First-principles data

r2SCAN predicts that InBa3AsP2 (space group Cmce) (gap: HSE06, wavelength: 589, thickness: 50) has a calculated Kane energy at the minimum direct band gap of 0.00 eV.

r2SCAN+D4 predicts that Ge5S6 (space group C2/m) has a calculated Kane energy at the minimum direct band gap of 2.15 eV.

r2SCAN predicts that Al4Mg3C4S (space group P6_3/mmc) (gap: HSE06, wavelength: 633, thickness: 500) has a calculated Kane energy at the minimum direct band gap of 0.00 eV.

r2SCAN predicts that Cu3PO4 (space group P-3m1) has a calculated Kane energy at the minimum direct band gap of 0.00 eV.

r2SCAN predicts that IrYSeS2 (space group Pnma) (gap: HSE06, wavelength: 800, thickness: 500) has a calculated Kane energy at the minimum direct band gap of 0.07 eV.

r2SCAN predicts that Al2AuMgLiO5 (space group P2_1/m) has a calculated Kane energy at the minimum direct band gap of 0.04 eV.

r2SCAN+rVV10 predicts that MgPb4SeS4 (space group I4/m) (gap: HSE06, wavelength: 589, thickness: 500) has a calculated Kane energy at the minimum direct band gap of 0.90 eV.

r2SCAN+U+rVV10 predicts that CuLuO3 (space group P-1) has a calculated Kane energy at the minimum direct band gap of 0.21 eV and a calculated absorption onset relative to the band gap of 0.23 eV.

r2SCAN+rVV10 predicts that LiGaSi2SeS (space group P-3m1) has a calculated Kane energy at the minimum direct band gap of 0.00 eV.

r2SCAN predicts that InBeKSiS4 (space group C2) has a calculated Kane energy at the minimum direct band gap of 0.90 eV.

r2SCAN+rVV10 predicts that DySBr (space group Pmmn) (remark: 4f levels left out) has a calculated Kane energy at the minimum direct band gap of 0.00 eV.

r2SCAN predicts that Ir4In3Sb3Te6 (space group R3) (gap: HSE06, wavelength: 589, thickness: 500) has a calculated Kane energy at the minimum direct band gap of 0.59 eV.

r2SCAN+rVV10 gives B4P4H16F4 (space group Cm) (gap: HSE06, wavelength: 589, thickness: 500) a calculated Kane energy at the minimum direct band gap of 2.96 eV.

r2SCAN+U predicts that V2TiO4 (space group Fd-3m) has a calculated Kane energy at the minimum direct band gap of 0.01 eV, a calculated absorption onset relative to the band gap of 0.12 eV, a birefringence Δn at 589 nm of 0.686 and a refractive index at 589 nm of 3.42.

r2SCAN+rVV10 gives HgAg2SiSe3S (space group Cm) a calculated Kane energy at the minimum direct band gap of 1.34 eV.

r2SCAN+U gives MnSrO3 (space group Pm-3m) a calculated Kane energy at the minimum direct band gap of 0.00 eV, a calculated absorption onset relative to the band gap of 0.46 eV, a birefringence Δn at 589 nm of 0.007 and a refractive index at 589 nm of 2.90.